C5H6BiCl4N [Cc, no. 9] / r2SCAN+rVV10 and r2SCAN / hole Frohlich coupling 5.48 / hole polaron binding 140 meV / mean longitudinal polar phonon 23 meV